Calculated properties

Substitutional fluorine on the oxygen site (F_O) in BaNb2O4 [No. 57] (4d site at (0.49, 0.85, 0.25), at the chemical potential limit giving the lowest defect formation energy) was studied in r2SCAN with HSE06 band edges, where its formation energy (charge +1, Fermi level at VBM) equals 1.46 eV.
The tin vacancy (V_Sn) in O3SnSr [No. 74] (at the allowed chemical potentials that minimize its formation energy) was studied in r2SCAN with HSE06 band edges (remark: The perfect crystal gains by a distortion that a defect or a carrier set off in another calculation, so it is probably unstable at 0 K, and these numbers are for the undistorted form), where its formation energy (charge +3, Fermi level at VBM) equals 3.04 eV, its formation energy (charge +2, Fermi level at VBM) equals 4.15 eV, its formation energy (charge +1, Fermi level at VBM) equals 5.18 eV, its formation energy (charge 0, Fermi level at VBM) equals 6.54 eV, its formation energy (charge -1, Fermi level at VBM) equals 8.43 eV and its formation energy (charge -2, Fermi level at VBM) equals 10.21 eV.
Within r2SCAN with HSE06 band edges, substitutional nickel on the strontium site (Ni_Sr) in BaO3Sr2 [No. 164] (at the allowed chemical potentials that minimize its formation energy) is found to have a formation energy (charge +2, Fermi level at VBM) of 0.96 eV and a formation energy (charge +1, Fermi level at VBM) of 0.79 eV.
Barium on the zirconium site (Ba_Zr) in Ba2O16Zr7 [No. 148] (Wyckoff site 18f, x = 0.0, y = 0.37, z = 0.88, optimal growth conditions for forming this defect) was studied in r2SCAN with HSE06 band edges (remark: further charges may be stable), where its formation energy (charge 0, Fermi level at VBM) equals 4.82 eV, its formation energy (charge -1, Fermi level at VBM) equals 6.33 eV and its formation energy (charge -2, Fermi level at VBM) equals 7.91 eV.
Within r2SCAN with HSE06 band edges, substitutional cobalt on the indium site (Co_In) in AlIn3O6 [No. 148] (at the allowed chemical potentials that minimize its formation energy) (remark: further charges may be stable) is found to have a formation energy (charge +4, Fermi level at VBM) of 0.11 eV and a formation energy (charge +3, Fermi level at VBM) of -0.14 eV.
Sc on Zr's site in ZrO2 [Pca21] (in the growth that favours it most) was studied in r2SCAN with HSE06 band edges (remark: further charges may be stable), where its formation energy (charge +1, Fermi level at VBM) equals 0.61 eV.
Within r2SCAN with HSE06 band edges, substitutional silicon on the vanadium site (Si_V) in O7Sr2V2 [No. 12] (at the allowed chemical potentials that minimize its formation energy) (remark: further charges may be stable) is found to have a formation energy (charge 0, Fermi level at VBM) of 2.32 eV and a formation energy (charge -1, Fermi level at VBM) of 4.06 eV.
Within r2SCAN+rVV10 with HSE06 band edges, interstitial Cu in PNF2 [Cmc21] (in the growth that favours it most) is found to have a formation energy (charge +2, Fermi level at VBM) of -0.64 eV and a formation energy (charge +1, Fermi level at VBM) of -0.76 eV.
Substitutional antimony on the germanium site (Sb_Ge) in celsian-type Al2BaGe2O8 (Wyckoff site 8f, x = 0.08, y = 0.37, z = 0.52, optimal growth conditions for forming this defect) was studied in r2SCAN with HSE06 band edges, where its formation energy (charge +1, Fermi level at VBM) equals -1.76 eV, its formation energy (charge 0, Fermi level at VBM) equals 1.93 eV and its formation energy (charge -1, Fermi level at VBM) equals 6.05 eV.
Within r2SCAN with HSE06 band edges, substitutional magnesium on the indium site (Mg_In) in AsInLi4O6 [No. 5] (at the allowed chemical potentials that minimize its formation energy) (remark: further charges may be stable) is found to have a formation energy (charge 0, Fermi level at VBM) of 0.84 eV and a formation energy (charge -1, Fermi level at VBM) of 2.07 eV.
Within r2SCAN+rVV10 with HSE06 band edges, Mn on Zn's site in Sr2ZnSbP [P21/m] (in the growth that favours it most) is found to have a formation energy (charge +1, Fermi level at VBM) of 1.10 eV and a formation energy (charge 0, Fermi level at VBM) of 0.74 eV.
Within r2SCAN with HSE06 band edges, substitutional hafnium on the lanthanum site (Hf_La) in orthorhombic LaO3Rh (at the allowed chemical potentials that minimize its formation energy) (remark: further charges may be stable) is found to have a formation energy (charge +1, Fermi level at VBM) of 0.06 eV.
Substitutional nitrogen on the oxygen site (N_O) in theta-Al2O3 [No. 12] (4i site at (0.5, 0, 0.76), under the growth conditions most favorable for the defect) was studied in r2SCAN with HSE06 band edges, where its formation energy (charge +1, Fermi level at VBM) equals 1.03 eV.
Titanium on the hafnium site (Ti_Hf) in HfO8Ti3 [No. 2] (at the allowed chemical potentials that minimize its formation energy) was studied in r2SCAN with HSE06 band edges, where its formation energy (charge 0, Fermi level at VBM) equals 0.00 eV.
Sb on Sn's site in Sn(SO3)2 [P21/c] (in the growth that favours it most) was studied in r2SCAN with HSE06 band edges, where its formation energy (charge +1, Fermi level at VBM) equals -0.88 eV.
Within r2SCAN with HSE06 band edges, a calcium interstitial (Ca_i) in dolomite C2CaMgO6 [No. 148] (at the allowed chemical potentials that minimize its formation energy) (remark: further charges may be stable) is found to have a formation energy (charge +2, Fermi level at VBM) of -2.08 eV, a formation energy (charge +1, Fermi level at VBM) of 1.71 eV and a formation energy (charge 0, Fermi level at VBM) of 6.06 eV.
Within r2SCAN with HSE06 band edges, a boron interstitial (B_i) in α-B [No. 166] (at the allowed chemical potentials that minimize its formation energy) (remark: further charges may be stable) is found to have a formation energy (charge +1, Fermi level at VBM) of 2.98 eV, a formation energy (charge 0, Fermi level at VBM) of 4.03 eV, a formation energy (charge -1, Fermi level at VBM) of 5.64 eV and a formation energy (charge -2, Fermi level at VBM) of 8.27 eV.
Substitutional carbon on the oxygen site (C_O) in La3NOS2 [No. 12] (at the allowed chemical potentials that minimize its formation energy) was studied in r2SCAN with HSE06 band edges, where its formation energy (charge +1, Fermi level at VBM) equals 0.24 eV.
Substitutional germanium on the antimony site (Ge_Sb) in BaF12Sb2 [No. 2] (at the allowed chemical potentials that minimize its formation energy) was studied in r2SCAN+rVV10 with HSE06 band edges (remark: further charges may be stable), where its formation energy (charge 0, Fermi level at VBM) equals 0.41 eV.
Ba on Sr's site in Ba3SrSb2O9 [P-1] (site 1b at 0 0 0.5, in the growth that favours it most) was studied in r2SCAN with HSE06 band edges (remark: further charges may be stable), where its formation energy (charge 0, Fermi level at VBM) equals 0.25 eV.
Within r2SCAN with HSE06 band edges, interstitial Li in 8H-SiC [P63mc] (in the growth that favours it most) is found to have a formation energy (charge -1, Fermi level at VBM) of 5.82 eV.
Within r2SCAN with HSE06 band edges, substitutional lanthanum on the barium site (La_Ba) in Ba3O6Y2 [No. 139] (under growth conditions most conducive to the defect, on the 2a site at (0, 0, 0)) (remark: further charges may be stable) is found to have a formation energy (charge +1, Fermi level at VBM) of -3.66 eV.
Substitutional aluminum on the indium site (Al_In) in CrVO4-type InO4P [No. 63] (at the allowed chemical potentials that minimize its formation energy) was studied in r2SCAN with HSE06 band edges, where its formation energy (charge 0, Fermi level at VBM) equals 0.84 eV.
Substitutional manganese on the zinc site (Mn_Zn) in CdSe4Zn3 [No. 115] (2f site at (0.5, 0.5, 0.26), at the chemical potential limit giving the lowest defect formation energy) was studied in r2SCAN+rVV10 with HSE06 band edges, where its formation energy (charge +1, Fermi level at VBM) equals 0.23 eV and its formation energy (charge 0, Fermi level at VBM) equals 0.11 eV.